crystal & case & theory & remark & ⁷¹Ga C_Q [MHz] \\
\hline
low-density a-InGaZnO$_{4}$ (ρ = 5.53 g/cm³) & Ga atom (bonded to 5 O at 1.83 to 2.04 Å), defect-free, quenched sample 7 & LAK on r2SCAN geometries & such values missed their lab check; a learned potential made the glass & 13.7 \\